Computed values

According to RPBE, a single Ru adatom on Cu(111) with Au in a quarter of its top layer (remark: not checked against measurements; the added element's arrangement is assumed) has a hopping diffusion barrier in the easiest direction of 0.324 eV.

According to RPBE, an isolated Mo adatom on Ru(10-10) (remark: the same calculation in r2SCAN+rVV10 missed its lab check on barriers; the slab's magnetism may be an artefact) has a hopping diffusion barrier in the easiest direction of 0.387 eV and a hopping diffusion barrier in the second easiest direction of 0.993 eV.